PtCu6Zn (space group P-6m2), Au substituting for Cu (site 1 of 2), 1 in 18 by MS0 => electronic DOS in a window of about ±0.4 eV centered on the Fermi energy 0.343 states/eV per atom
Nb4ZnSnC2 (space group P-6m2), Cd substituting for Zn, 1 in 4 by HSE06 => electronic DOS in a window of about ±0.4 eV centered on the Fermi energy 0.377 states/eV per atom
Al3Cu8Ru (space group P3m1, No. 156), neutral Al vacancy defect (next to 13 Cu and 1 Ru), 48-atom cell by r²SCAN => electronic DOS in a window of about ±0.4 eV centered on the Fermi energy 0.335 states/eV per atom
Al4GaIr (space group Fddd, No. 70), Ru substitutional on Ir, 1 in 4 by N12 => electronic DOS in a window of about ±0.4 eV centered on the Fermi energy 0.337 states/eV per atom